DFT results

At the r2SCAN+U level, Na3V5O12 (space group Ia-3d) shows a formation energy of -2.46 eV/atom.